Simulation summary

1. Ru2CuAl [Pmn21], +4.5% biaxial strain in the (001) plane: DFT-PBEsol density of electronic states g(E) within roughly 0.2 eV on either side of the Fermi level 0.946 states/eV per atom, E(ε) − E(0) 54.87 meV atom⁻¹, direction-averaged in-plane stress σip (positive for tension) 14.84 GPa
2. Ti4AlGeC2 [P-6m2], +2.4% biaxial strain in the (0001) plane: DFT-PBE density of electronic states g(E) within roughly 0.2 eV on either side of the Fermi level 0.391 states/eV per atom, E(ε) − E(0) 15.38 meV atom⁻¹, direction-averaged in-plane stress σip (positive for tension) 7.341 GPa
3. HgIn [R-3m], +1.2% biaxial strain in the (0001) plane: DFT-r2SCAN density of electronic states g(E) within roughly 0.2 eV on either side of the Fermi level 0.429 states/eV per atom, mean magnitude of the group velocity on the Fermi surface 12.73 10⁵ m/s
4. WMoCo6 [P-6m2], at 5 GPa: DFT-PBEsol density of electronic states g(E) within roughly 0.2 eV on either side of the Fermi level 0.807 states/eV per atom, spin polarization P close to the Fermi level -3.19 %, largest on-site spin moment 0.275 Bohr magnetons
5. Ni6SnGeSi [P-6], on the lattice of Pt6SnGeSi: DFT-PBE density of electronic states g(E) within roughly 0.2 eV on either side of the Fermi level 0.475 states/eV per atom
6. Ru3Pt2 [P-3m1], on the lattice of Ru3Ni2: LDA (VWN) density of electronic states g(E) within roughly 0.2 eV on either side of the Fermi level 1.122 states/eV per atom
7. PdO2 [Fm-3m]: DFT-r2SCAN density of electronic states g(E) within roughly 0.2 eV on either side of the Fermi level 0.603 states/eV per atom, mean magnitude of the group velocity on the Fermi surface 4.033 10⁵ m/s
8. Nb3MoN4 [Pmm2]: LAK density of electronic states g(E) within roughly 0.2 eV on either side of the Fermi level 0.245 states/eV per atom
9. NbWSe2Te2 [P3m1], +3.6% uniaxial strain along [1-100]: DFT (LDA) density of electronic states g(E) within roughly 0.2 eV on either side of the Fermi level 0.552 states/eV per atom
10. rhombohedral Bi [R-3m]: r2SCAN+rVV10 (remark: doubtful) density of electronic states g(E) within roughly 0.2 eV on either side of the Fermi level 0.058 states/eV per atom
11. C15 ZrMn2, spins ferromagnetic: DFT-PBE density of electronic states g(E) within roughly 0.2 eV on either side of the Fermi level 1.082 states/eV per atom, spin polarization P close to the Fermi level 42.94 %, largest on-site spin moment 0.922 Bohr magnetons
12. AgAl [R-3m]: revPBE density of electronic states g(E) within roughly 0.2 eV on either side of the Fermi level 0.326 states/eV per atom
13. MoTaS2Te2, two-dimensional (2D) nanosheet: DFT-PBEsol density of electronic states g(E) within roughly 0.2 eV on either side of the Fermi level 0.635 states/eV per atom
14. W2PtNi [Pmmm], +1.5% biaxial strain in the (001) plane, other dimensions held: DFT-PBEsol density of electronic states g(E) within roughly 0.2 eV on either side of the Fermi level 0.812 states/eV per atom, mean magnitude of the group velocity on the Fermi surface 3.513 10⁵ m/s, E(ε) − E(0) 13.95 meV atom⁻¹, direction-averaged in-plane stress σip (positive for tension) 10.24 GPa
15. GaBP2 [P-3m1]: r2SCAN+SOC density of electronic states g(E) within roughly 0.2 eV on either side of the Fermi level 0.282 states/eV per atom
16. 1T-TiSe2: DFT (LDA) density of electronic states g(E) within roughly 0.2 eV on either side of the Fermi level 0.326 states/eV per atom, mean magnitude of the group velocity on the Fermi surface 4.267 10⁵ m/s